DFT results

clean C54 TiSi2(001) surface, surface Si atom (bonded to 2 Si and 4 Ti, and to C of the adsorbate; 0.2 Å above the adsorbate-free surface's top heavy atom) beside reacted InMe3 (split into C2H6In (on Si and Ti) and CH3 (on Si)), coverage 0.64 per nm² | r2SCAN+rVV10 (remark: the thin slab distorts; the surface is metastable, as it has a lower form; other products may be lower) | minimum Si–Si bond length 2.47 angstrom | largest bond length d(Si–Si) 2.53 angstrom | smallest bond length d(Si–Ti) 2.68 angstrom | length of the longest silicon–titanium bond 2.91 angstrom | bond length between surface Si and adsorbate C 1.94 angstrom
monolayer of SnTe isostructural with SnS, at +2% biaxial strain, uniform polarization reversal at fixed lattice | r²SCAN (remark: not checked against measurements) | polarisation switching barrier 50.99 meV per 4-atom cell
amorphous 3:2:1 indium-gallium-zinc oxide, O atom (bonded to 2 In and 2 Ga; 2.47 Å from the defect) at an O vacancy holding two H (charge 0; as two H on metals; the missing O was bonded to 2 In and 1 Zn; nearest metals In at 2.0 Å, Zn at 2.3 Å, In at 2.4 Å, Ga at 2.8 Å and Ga at 3.4 Å) | LAK on r2SCAN geometries (remark: such values missed their lab check; a learned potential made the glass) | NQCC C_Q for ¹⁷O -2.80 MHz
a free-standing (011) film of 5 cation layers cut from polar orthorhombic (Pmn21) HfO2, indexed on a 3.4 × 5.1 × 3.8 Å cell, with 1 × (F⁻ added on the positive face and O replaced by F on the negative face) per 43 Å² cell | one-shot HSE06 on r2SCAN+rVV10 orbitals and geometries (remark: not checked against measurements; includes the effect of the field from its faces' net charge; it may have no barrier to the lower form; rough, as the bare film leaves this phase; only metastable) | ΔE per added surface charge pair vs. the bare slab (HF consumed, H2O released, ΔE < 0 is favorable) -0.029 eV
Ru (P63/mmc), O migration by the interstitial mechanism, at the highest saddle for diffusion along [001], O next to 3 Ru | r²SCAN (remark: rough, from a coarse k-mesh) | V_rel 11.0 Å^3
SiF adsorbed on Si-terminated tetragonal WSi2(112), 1.24 nm² cell | rev-vdW-DF2 (remark: not checked against measurements) | average formation energy ΔE_form per adsorbed species at 0.8 adsorbates/nm², with gaseous HF, SiH4 and H2 as references -1.28 eV | average formation energy ΔE_form per adsorbed species at 9.6 adsorbates/nm², with gaseous HF, SiH4 and H2 as references -1.38 eV | average formation energy ΔE_form per adsorbed species at 10.5 adsorbates/nm², with gaseous HF, SiH4 and H2 as references -1.29 eV
O at an interstitial site in low-density amorphous InGaZnO4, ρ = 5.24 g cm⁻³, at a site where it rests at charge 0 as a peroxide ion, with O bonded to Ga at 1.93 Å, In at 2.14 Å, and O bonded to In at 2.24 Å, Zn at 2.31 Å, In at 2.31 Å, Fermi level at the conduction band minimum, against ½O2 | DD-PBE0 (remark: a learned potential made the glass; not checked against measurements, and a related check on crystals missed; a single hole may be bound too weakly; one site in one model) | formation energy in charge state -1 -0.03 eV
H interstitial in amorphous In-W-O (In:W = 14:1), charge -1, with H bonded to In at 1.90 Å, In at 1.98 Å, and 2.56 Å from the nearest O | r²SCAN (remark: a learned potential made the glass; this method's wavenumbers just missed their lab check) | highest harmonic wavenumber of H 1224 1/cm | net atomic charge of H from Bader analysis -0.42 e
Mg2Cu3Si (magnesium copper silicide) (P6_3/mmc) | TASK (remark: not checked against measurements) | ballistic conductance per unit area across the (0001) plane 0.653 ×10¹⁵ S/m² | ballistic conductance per unit area across the (10-10) plane 0.386 ×10¹⁵ S/m² | ballistic conductance per unit area across the (11-20) plane 0.405 ×10¹⁵ S/m² | ballistic conductance per unit area across the (10-11) plane 0.476 ×10¹⁵ S/m² | ballistic conductance per area, mean over all planes 0.504 ×10¹⁵ S/m²
Al(CH3CH(CH2)CH3)I2 on the Al-terminated γ-TiAl(110) surface | detailed balance with unit sticking on optB88-vdW//rev-vdW-DF2 (remark: the same calculation in rev-vdW-DF2 missed its lab check on binding energies; some starts fell apart, so it may be short-lived) | log10(k_des/s⁻¹) at 200 °C -2.5 | log10(k_des/s⁻¹) at 300 °C 1.1 | log10(k_des/s⁻¹) at 400 °C 3.6
gas-phase dissociative electron attachment e⁻ + ZrCp2Me → ZrCp2⁻ + CH3 | r2SCAN-D4//ωB97X-D3(BJ) (remark: not checked against measurements) | 0 K thermochemical threshold energy 2.16 eV
the reaction NH3* + I* → NH2* + HI* on Ni-terminated δ-Ni2Si(100) (axes b < a < c) | r2SCAN+rVV10//rev-vdW-DF2 (remark: the same calculation in rev-vdW-DF2 missed its lab check) | Ea relative to separately adsorbed reactants 2.05 eV